DFT results

Q: What does r²SCAN+rVV10 and r²SCAN give for AuPS$_4$ (space group No. 2)?
A: The wavenumber ν̃ of the most intense IR line is 583 cm-1, the highest infrared intensity among the vibrational modes is 988 km/mol, the IR intensity summed over all modes is 1978 km/mol and the max. polar LO freq. is 619 cm-1.